{"formula": "Ga1 Pd2 Si1", "sg": "P63/mmc", "xc": "r2SCAN", "enthalpy of formation [eV per atom]": -0.44}
{"formula": "Br1 Li1 O2 Te1", "sg": "P21/m", "xc": "r2SCAN+rVV10", "enthalpy of formation [eV per atom]": -1.38}
{"formula": "Ba2AlSbO6", "sg": "Fm-3m", "xc": "r2SCAN", "enthalpy of formation [eV per atom]": -2.70}
{"formula": "Co1 Ge2 Y1", "sg": "Cmcm", "xc": "r2SCAN", "enthalpy of formation [eV per atom]": -0.61}
{"formula": "copper(II) hexafluorotitanate", "sg": "P21/c", "xc": "r2SCAN+U", "enthalpy of formation [eV per atom]": -2.85}
{"formula": "Eu1 Lu2 O4", "sg": "Cmcm", "xc": "r2SCAN", "enthalpy of formation [eV per atom]": -3.60}
{"formula": "bismuth phosphate", "sg": "P3121", "xc": "PBE", "enthalpy of formation [eV per atom]": -1.87, "lab value": "BiPO4 (monoclinic, P21/c): formation enthalpy -1173 kJ/mol"}
{"formula": "rhombohedral LAO", "case": "NSP calculation", "xc": "r2SCAN", "enthalpy of formation [eV per atom]": -3.62, "lab value": "La2Al2O6 (R-3c): formation enthalpy -3588 kJ/mol (298 K)"}
{"formula": "Li4OBr2", "sg": "I4/mmm", "xc": "PBE", "enthalpy of formation [eV per atom]": -1.67}
{"formula": "Au1 Pt1 Se3", "sg": "P2/m", "xc": "r2SCAN+rVV10", "enthalpy of formation [eV per atom]": -0.26}
{"formula": "Os3 Re1", "sg": "P63/mmc", "xc": "PBE", "enthalpy of formation [eV per atom]": -0.08}
{"formula": "Cu1 Mn1 O4 Rh1", "sg": "Imma", "xc": "r2SCAN", "enthalpy of formation [eV per atom]": -1.33}
{"formula": "C1 Cl2 Gd2", "sg": "P-3m1", "xc": "PBE", "enthalpy of formation [eV per atom]": -1.50}
{"formula": "O12 Si3 Sr3 Tb2", "sg": "Ia-3d", "xc": "HSE06", "enthalpy of formation [eV per atom]": -3.25}
{"formula": "Ca1 Nb3 O6", "sg": "P6322", "xc": "r2SCAN", "enthalpy of formation [eV per atom]": -2.85}
{"formula": "CsCuF4", "sg": "I4/mcm", "xc": "r2SCAN", "enthalpy of formation [eV per atom]": -2.14}
{"formula": "O6 Re1 Sr2 Zn1", "sg": "I4/m", "xc": "PBE", "enthalpy of formation [eV per atom]": -2.15}
{"formula": "CuBe8C4", "sg": "R3m", "xc": "r2SCAN+rVV10", "enthalpy of formation [eV per atom]": 0.23}
{"formula": "Li2 Ni1 O4 Ti1", "sg": "Imma", "xc": "r2SCAN+U", "enthalpy of formation [eV per atom]": -2.42}
{"formula": "Ca2 Co1 O6 Ru1", "sg": "R-3", "xc": "r2SCAN+rVV10", "enthalpy of formation [eV per atom]": -2.13}
{"formula": "Cr2 F6 Li1", "sg": "C2", "xc": "r2SCAN", "enthalpy of formation [eV per atom]": -3.00}
{"formula": "Hg3 Tm1", "sg": "P63/mmc", "xc": "r2SCAN", "enthalpy of formation [eV per atom]": -0.38}
{"formula": "rubidium auride", "sg": "Fm-3m", "xc": "HSEsol", "enthalpy of formation [eV per atom]": -0.05}
{"formula": "rubidium hydroxide", "sg": "P21/m", "xc": "r2SCAN", "enthalpy of formation [eV per atom]": -1.39, "lab value": "formation enthalpy -101.99 kcal/mol"}
{"formula": "CsK4Br5", "sg": "I4/m", "xc": "r2SCAN+rVV10", "enthalpy of formation [eV per atom]": -1.97}
{"formula": "Cs1 Hg1 Sb1 Te3", "sg": "P21/m", "xc": "r2SCAN+rVV10", "enthalpy of formation [eV per atom]": -0.50}
{"formula": "Co1 I6 Th1", "sg": "R3", "xc": "r2SCAN+U+rVV10", "enthalpy of formation [eV per atom]": -0.94}
{"formula": "silver(II,III) oxide", "sg": "Pm-3n", "xc": "PBE", "enthalpy of formation [eV per atom]": 0.06}
{"formula": "B1 C1 Nb1 V1", "sg": "Cmcm", "xc": "r2SCAN", "enthalpy of formation [eV per atom]": -0.75}
{"formula": "C1 Co2 Mg1 Ni1", "sg": "P4/mmm", "xc": "r2SCAN", "enthalpy of formation [eV per atom]": -0.03}
{"formula": "Rb3As7", "sg": "R-3", "xc": "r2SCAN+rVV10", "enthalpy of formation [eV per atom]": -0.41}
{"formula": "cation-ordered rock-salt lithium orthoniobate", "xc": "HSE06", "enthalpy of formation [eV per atom]": -2.50}